First-principles data

With r2SCAN, we obtain for K2Si2O5 (Aea2, orthorhombic) a calculated smallest valence-to-conduction band separation at the same k-point of 4.92 eV.
Calculations on LiAgSn2Te3 (R3m, rhombohedral) with r2SCAN+rVV10 yield a mean atomic volume of 28.4 Å^3/atom.
With r2SCAN, we obtain for LuMnB2 (Pnma, orthorhombic) a mass per unit volume of 9.06 g/cm³ and a DOS at the Fermi level of 0.28 per eV per atom.
Calculations on CuInGeO4 (R3m) with r2SCAN yield a calculated energy gap of 0.00 eV.
With r2SCAN, we obtain for SrMgHF3 (Cmc21) a mass per unit volume of 3.54 g/cm³, a formation energy ΔE_cp relative to the most competing phases of 28 meV atom⁻¹ and a cohesion energy of 4.54 eV/atom.
With r2SCAN, averaged at 300 K, we obtain for Sr2BeO3 (Cmce, orthorhombic) an average effective mass of holes of 2.16 mₑ.
With r2SCAN+U, we obtain for CaCo2O4 (P21/m, monoclinic) a mean atomic volume of 10.7 Å^3/atom.
Calculations on LuHS (P-6m2) with r2SCAN+D4, averaged at 300 K yield an average effective mass of holes of 0.23 mₑ.